First-principles data

PBEsol run on KLi2SbSe3S (space group #8) finished: lowest ω_opt(Γ) (< 0 if imaginary) = 50.13 1/cm
r²SCAN run on AlSb (space group P42/mnm), on the lattice of GaSb finished: lowest ω_opt(Γ) (< 0 if imaginary) = 10.05 1/cm
PBEsol run on ordered TaGe0.75Sn0.25 (space group #160) finished: lowest ω_opt(Γ) (< 0 if imaginary) = 13.41 1/cm
PBEsol run on Zr3BN (space group #148) finished: lowest ω_opt(Γ) (< 0 if imaginary) = 126.7 1/cm, phonon-limited basal-plane resistivity at 300 K = 93.40 μΩ·cm, phonon resistivity ρph parallel to c at T = 300 K = 94.77 μΩ·cm, EPC constant λ = 0.636, electron mean free path at 300 K = 2.298 nm